Within r2SCAN+rVV10 on rescaled rev-vdW-DF2 geometries, a layer of atomic N on the ferromagnetic Ni(111) surface (N areal density 4.2 atoms nm⁻²) (remark: the same calculation in rev-vdW-DF2 missed its lab check on pure metals) is found to have a ⟨E<sub>ads</sub>⟩ per N, reference NH<sub>3</sub>(g) − 3/2 H<sub>2</sub>(g), negative if exothermic of 0.83 eV.

Within RPBE on rescaled rev-vdW-DF2 geometries, an atomic N adlayer on the Sc-terminated ScSi(010) surface (axes c < a < b, 10.3 N atoms/nm²) (remark: the same calculation in rev-vdW-DF2 missed its lab check on pure metals) is found to have a ⟨E<sub>ads</sub>⟩ per N, reference NH<sub>3</sub>(g) − 3/2 H<sub>2</sub>(g), negative if exothermic of -0.01 eV.

Within r2SCAN+rVV10 on rescaled rev-vdW-DF2 geometries, a layer of atomic N on stepped Ir(211) (N areal density 5.5 atoms nm⁻²) (remark: the same calculation in rev-vdW-DF2 missed its lab check on pure metals; metastable, as a structure with two adatoms bonded lies lower) is found to have a ⟨E<sub>ads</sub>⟩ per N, reference NH<sub>3</sub>(g) − 3/2 H<sub>2</sub>(g), negative if exothermic of 0.72 eV.

an atomic N adlayer on the Al-terminated Al<sub>3</sub>Ti(110) surface (N areal density 5.7 atoms nm⁻²) was studied in r2SCAN+rVV10 on rescaled rev-vdW-DF2 geometries (remark: the same calculation in rev-vdW-DF2 missed its lab check on pure metals), where its ⟨E<sub>ads</sub>⟩ per N, reference NH<sub>3</sub>(g) − 3/2 H<sub>2</sub>(g), negative if exothermic equals -0.36 eV.